The sulfur-iron pair (S$_{N}$–Fe$_{Ga}$) in wurtzite GaN (P6$_3$mc) (charge 0, spin 2, about Cs symmetry, nucleus: Ga with 4 N at 1.90 to 1.97 Å, 3.27 Å from the atom with the most spin, mean of 2 alike) was studied in PBEsol on HSE06 geometries (remark: the isotropic part lacks core polarization), where its isotropic hf interaction constant a of ⁶⁹Ga equals 12.5 MHz and its Ga-69 dipolar hyperfine constant A$_{dip}$ (A∥ = A$_{iso}$ + 2A_dip) equals 0.84 MHz.
The vacancy-lithium pair (V$_{O}$–Li$_{Ga}$) in beta-Ga$_2$O$_3$ (C2/m) (charge +1, spin 1/2, on the Ga site with 4 O at a mean 1.84 Å and the O site with 3 Ga at a mean 1.91 Å, about C1 symmetry, nucleus: Ga with 4 O at 1.83 to 1.89 Å, 1.89 Å from the atom with the most spin) was studied in HSE06 (remark: the isotropic part lacks core polarization), where its isotropic hf interaction constant a of ⁶⁹Ga equals -76.1 MHz and its Ga-69 dipolar hyperfine constant A$_{dip}$ (A∥ = A$_{iso}$ + 2A_dip) equals 1.34 MHz.